DFT results

Ca₃Ir₂ [R3̄], compare: mixture; RPBE; V_RPBE: 26.09 Å^3/atom; ΔEf (RPBE): -0.186 eV per atom; maximum atomic moment m_max at the RPBE level: 0.00 μB
Sc₁₈Hf₄Zn₄₁ [P3], compare: mixture; RPBE; V_RPBE: 18.22 Å^3/atom; ΔEf (RPBE): -0.309 eV per atom
Zr₂AlN MAX phase, compare: mixture; RPBE; V_RPBE: 16.78 Å^3/atom; ΔEf (RPBE): -1.008 eV per atom
PrNiRhAs2 [P4/nmm], compare: mixture; RPBE (remark: 4f levels left out); V_RPBE: 18.08 Å^3/atom; ΔEf (RPBE): -0.828 eV per atom